formula	symmetry	theory	result
C16H30CrO4P2	P-1	r2SCAN+rVV10	elastic constant C11 18.3 GPa; elastic constant C12 5.7 GPa; elastic constant C13 10.1 GPa; elastic constant C22 14.5 GPa; elastic constant C23 9.6 GPa; elastic constant C33 24.5 GPa
intermetallic Ba2CaIn3Sn4	P-4m2, #115	r2SCAN meta-GGA	electron occupation of the 5p subshell per barium atom 6.0; DOS-weighted average of E − EF over occupied Ba 5p states -14.47 eV; electron occupation of the 5s subshell per indium atom 1.3; DOS-weighted average of E − EF over occupied In 5s states -5.69 eV; electron occupation of the 5p subshell per indium atom 2.2; DOS-weighted average of E − EF over occupied In 5p states -3.31 eV